Computed values

lanthanum yttrium scandium oxide LaY3Sc4O12 (space group Pm) by r2SCAN meta-GGA → electrons per atom (filled shells, La 5d) 1.2, band centre from the valence band top (filled shells, La 5d) -2.19 eV, electrons per atom (filled shells, La 4f) 0.2, band centre from the valence band top (filled shells, La 4f) -1.25 eV, electrons per atom (filled shells, Y 4d) 1.2, band centre from the valence band top (filled shells, Y 4d) -2.18 eV
Rh5GeSi2 (space group Pbam) by r2SCAN meta-GGA → mean interband ε2 from 800 to 2500 nm 36
lanthanum arsenide La3As2 (space group R-3m) by r2SCAN+rVV10 → resistivity times mean free path along worst axis 183 ×10⁻¹⁶ Ω m²
Pt-Ga-Al compound Pt9GaAl2 (space group P4/mmm) by r2SCAN meta-GGA → interband ε2 (0.5 eV) 16, interband ε2 (0.75 eV) 18, interband ε2 (1 eV) 23, interband ε2 (1.25 eV) 27, interband ε2 (1.5 eV) 24, interband ε2 (2 eV) 41
lanthanum ruthenium iridium antimonide La2RuIr3Sb4 (space group P-4m2) by r2SCAN meta-GGA → interband ε2 (0.5 eV) 30, interband ε2 (0.75 eV) 26, interband ε2 (1 eV) 21, interband ε2 (1.25 eV) 20, interband ε2 (1.5 eV) 20, interband ε2 (2 eV) 18
Rb3LaSm2S6 (space group C2/m) by r2SCAN+rVV10 → field gradient Vzz (La) 6.42 ×10²¹ V/m², field gradient's asymmetry (La) 0.00, quadrupole coupling size (La) 32.0 MHz, highest NQR line (La) 6.85 MHz
Cs3Sb2Br6Cl3 (space group P-3m1) by r2SCAN+rVV10 → band centre from the valence band top (filled shells, Br 4p) -2.39 eV, electrons per atom (filled shells, Cl 3p) 5.6, band centre from the valence band top (filled shells, Cl 3p) -2.87 eV
manganese indium chromium selenide MnInCr4Se8 (space group F-43m) by r2SCAN meta-GGA → log moment slope with log volume 0.37, hydrostatic bulk modulus 68.9 GPa
lithium bismuth sulfide Li2BiS3 (space group P-1) by r2SCAN shifted to the HSE06 gap → calculated onset above band gap 0.17 eV, onset of direct absorption at 10 per μm 2.74 eV, direct absorption at 589 nm 0.00 per μm, efficiency of an ideal solar cell 0.5 μm thick by direct absorption 17.0 %
calcium platinum germanide Ca2PtGe3 (space group P6/mmm) by r2SCAN meta-GGA → shear modulus 45.3 GPa, Young's modulus 112 GPa, Poisson ratio 0.24, density 6.25 g/cm³, hydrostatic bulk modulus 63.7 GPa, universal anisotropy index 0.91
Ta-Cr-Mn compound Ta6Cr5Mn (space group Immm) by r2SCAN meta-GGA → bulk modulus 212 GPa
YF3 (yttrium fluoride) (space group P6_3cm) by r2SCAN meta-GGA → energy of formation -4.5 eV/atom; vs lab value: YF3 (Pnma): formation enthalpy -1718.8 kJ/mol (298 K)
Sr-Pd compound Sr4Pd (space group I4/mmm) by r2SCAN+rVV10 → mean Bader basin volume (Sr) 41.3 Å³, mean Bader basin volume (Pd) 61.0 Å³
palladium silver arsenide Pd2AgAs (space group Cmcm) by r2SCAN meta-GGA → calculated band gap 0.0 eV
strontium iron molybdenum oxide Sr3Fe2MoO9 (space group C2/m) by HSE06 hybrid DFT → calculated band gap 2.3 eV
potassium lead magnesium chloride K3PbMg2Cl9 (space group P-3m1) by r2SCAN+rVV10 shifted to the HSE06 gap → refractive index at long wavelengths 1.72, electronic permittivity 2.96, refractive index at 589 nm 1.75, birefringence at long wavelengths 0.036, birefringence at 589 nm 0.040, Abbe number 32